Compound & Symmetry & Theory & Highest polar longitudinal frequency [cm-1] \\
\hline
GaSnO(BO₃) & #62 & r²SCAN & 1336 \\
rhombohedral neodymium oxyfluoride & #166 & r²SCAN & 554 \\
NaSbP2S6 & P21 & r²SCAN & 686 \\
SrLaAgTe2Se & Cmcm & r²SCAN and r²SCAN+rVV10 & 177 \\
K2NiF4-type Sr₂CrO₄ & - & r²SCAN+U and HSE06 & 743 \\
Pt2SnO6 & C2/m & r²SCAN and r²SCAN+rVV10 & 644 \\
scheelite-type yttrium orthovanadate & #88 & r²SCAN & 920 \\
IrSF & #156 & r²SCAN and r²SCAN+rVV10 & 473 \\